The gallium–hydrogen complex (Ga_Al–H_i) in theta-Al2O3 (charge state +1, C1 symmetry) was studied in PBEsol at r²SCAN's lattice, where its bond length H-O (the shortest at the defect, 100-site cell, one k-point) equals 1.155 Å and its distance H···O (to the nearest acceptor that the defect's H faces, 100-site cell, one k-point) equals 1.263 Å.
Within RPBE//rev-vdW-DF2, CH2NCH2(ads) → CH2NCH(ads) + H(ads) on Al/Cu-terminated η2-CuAl(001) in the b < c < a axis setting (remark: not checked against measurements) is found to have a reaction energy (each species adsorbed separately) of 0.54 eV.
Substitutional carbon on the sulfur site in tungstenite (WS2) (space group P63/mmc) (C_3v-symmetric center with charge -2, 2H host at measured lattice parameters) was studied in HSE, where its mean distance from C to 3 W neighbours (for the defect's C) equals 2.022 Å.
the transition state for the gas-phase protolysis reaction TaCl4I + HI → TaCl3I2 + HCl (via the spin-singlet route) was studied in ωB97X-D3(BJ), where its magnitude of the imaginary frequency equals 601 cm-1 and its total Hirshfeld charge on the first reactant's atoms equals -0.06 e.
A platinum interstitial in wurtzite GaN (space group P63mc) (charge +4, atom: N with 3 Ga at 1.95 to 2.00 Å and 1 Pt at 2.08 Å, 2.1 Å from the defect) was studied in r²SCAN ΔSCF (remark: such values missed their lab check), where its core-level N 1s binding-energy shift (relative to the perfect crystal) equals 1.72 eV, its initial-state part of the N 1s shift (relative to the perfect crystal) equals 2.13 eV and its final-state (screening) part of the N 1s shift (relative to the perfect crystal) equals -0.41 eV.
Within rev-vdW-DF2, CH2CH2I adsorbed on a (111) iridium surface already carrying 3.1 acetylacetonate groups per square nanometer (1.61 nm² cell, acac: acetylacetonate) (remark: the layer rearranges into a higher form than its reference, and a lower one may exist; an adsorbed state may be short-lived; the layer has a lower arrangement that the search missed; the search may have missed a lower arrangement of the layer) is found to have a net Bader charge on the adsorbate of -0.22 e, a work function change on adsorption of 0.53 eV and a highest harmonic wavenumber of the adsorbate of 3081 cm-1.
polar Pca2₁ ZrO2 with cation-site fractions of 6.25% Y and 3.12% Mo (no applied stress, one quasirandom Zr29Y2MoO64 supercell, single-domain homogeneous reversal, Pbcm-mediated, O crossing from one side of the cation planes to the other) was studied in HSE06 on r²SCAN+rVV10 geometries, where its computed band gap (at the transition state) equals 3.22 eV.
The etch step (*O)3Si(OH) + H2O(g) → (*O)2Si(OH)2 + *OH (H2O breaking the Si-O back bond, with a neighbouring group of the surface as the proton's relay) on amorphous SiO2 surface with 1.4 free OH/nm² (surface Si with pre-reaction bonds to O of 1.62, 1.64, 1.64 and 1.66 Å, of which the 1.64 Å one breaks, lateral cell area 1.45 nm²) was studied in rev-vdW-DF2//r²SCAN+rVV10 (remark: r2SCAN+rVV10 missed its lab check on barriers; a higher saddle may lie on the way; one patch of a glass that a learned potential made; one site of one small amorphous model; other bonds change too; the barrier may be largely the molecule's release from another site; the surface is metastable, as it has a lower form), where its activation barrier (from the adsorbed state) equals 2.09 eV, its transition-state energy (relative to the separated reactants) equals 1.12 eV and its reverse barrier equals 1.92 eV.
Co substituting for Al at the Σ5 (210)[001] symmetric tilt grain boundary in CsCl-type NiAl (one solute atom per 0.73 nm²) was studied in r²SCAN (remark: not checked against measurements), where its segregation energy from a substitutional site in bulk NiAl (negative if bound) (most stable site) equals -0.30 eV.
Within HSE06 on r²SCAN+rVV10 geometries, a parallel bilayer of MgCl2 on GaS in AbbA BcA stacking (sites lettered from the bottom, anions in capitals, strained to a common lattice) (remark: not checked against measurements) is found to have a valence band maximum relative to the vacuum above (at 0.25 of the way from Γ to K) of -6.675 eV, a share of the valence band maximum on layer 1 from the bottom of 98 %, a share of the valence band maximum on layer 2 from the bottom of 2 %, a conduction band minimum relative to the vacuum above (at M) of -3.469 eV, a share of the conduction band minimum on layer 1 from the bottom of 99 % and a share of the conduction band minimum on layer 2 from the bottom of 1 %.
Within RPBE on r²SCAN geometries, solute Ge atoms in hexagonal MoC (space group P-6m2) (Δμi ≤ 0 and vacancy E_f ≥ 0 as the only bounds on the rich limits, no limits from other compounds) (remark: not checked against measurements) is found to have an equilibrium activation energy of diffusion as an interstitial, from its most stable site (Mo-rich) of 5.08 eV and an equilibrium activation energy of diffusion as an interstitial, from its most stable site (C-rich) of 4.71 eV.
Substitutional scandium on the yttrium site in cubic Y2O3 (6-coordinate Y site, mean Y–O bond length 2.28 Å, spin-only moments 1 μB (charge +1) and 0 μB (charge 0)) was studied in HSE (remark: such values missed their lab check), where its effective phonon energy (charge +1, along the +1/0 configuration coordinate) equals 30 meV, its relaxation energy (charge 0, from the geometry of charge +1) equals 1.31 eV, its Huang Rhys factor (charge 0, from the geometry of charge +1) equals 32, its effective phonon energy (charge 0, along the +1/0 configuration coordinate) equals 36 meV and its emission width at 0 K (electron capture at charge +1) equals 0.57 eV.
Within r²SCAN+rVV10, the TiN/o-Hf0.5Zr0.5O2/TiN stack in short circuit ((001)-oriented Pca2_1 film, Ti-terminated (111) electrodes) (8 cation planes thick, ordered alloy, rock-salt TiN strained to fit the film, single domain, polarization counted from cubic fluorite, with Ga in place of all the outermost cations and 1/2 O removed for each outermost cation at its top interface, polarized away from the top interface) (remark: not checked against measurements; an interface reacted; the film became distorted at an interface; the reference film became distorted at an interface) is found to have a shift of the top interface's electron barrier from the stoichiometric interface's of 1.22 eV.
Within GGA-PBEsol, K/Nb co-doped perovskite CaTiO3 (1 K_Ca + 1 Nb_Ti per 8 f.u.) (one SQS realization, zero-stress geometry, s.g. P1, a ≤ b ≤ c in pseudocubic notation) (remark: not checked against measurements; the perovskite cell's tilts and polarity may come from its cation order; includes local shifts around the defects) is found to have a mean polar displacement of Ti along a of 0.022 Å, a mean polar displacement of Ti along b of 0.043 Å and a mean polar displacement of Ti along c of 0.076 Å.
Within HSE06-D3(BJ)//r²SCAN+rVV10, the etch step (*Ge)GeH3 → *GeH + GeH2(g) (GeH2 leaving) on H-terminated Ge(111) (one H per surface Ge atom) (cell area 1.25 nm²) (remark: its k-points omit Γ, so the gap may be too wide) is found to have a computed gap of the thin slab with its surface states (before the step) of 1.82 eV, a highest occupied level of the slab (before the step, relative to vacuum) of -4.86 eV, a lowest unoccupied level of the slab (before the step, relative to vacuum) of -3.04 eV, a computed gap of the thin slab with its surface states (after the step, with any gaseous product gone) of 1.82 eV, a highest occupied level of the slab (after the step, with any gaseous product gone, relative to vacuum) of -4.87 eV and a lowest unoccupied level of the slab (after the step, with any gaseous product gone, relative to vacuum) of -3.06 eV.
Within r²SCAN, wurtzite Zn0.67Mg0.33O with Sc on 12.5% of the cation sites and compensating vacancies on 6.25% of the cation sites (stress-free, one quasi-random Zn23Mg16Sc6O48 cell) (remark: not checked against measurements) is found to have a static permittivity perpendicular to c (at fixed strain) of 7.63 and a static permittivity along c (at fixed strain) of 11.20.